Simulation summary

La2RhNi8Al in Cmmm, neutral La vacancy, 36-atom cell, from the pure elements
functional: OFR2
remark: doubtful: it includes the strain energy of another functional's geometry
formation energy: 4.85 eV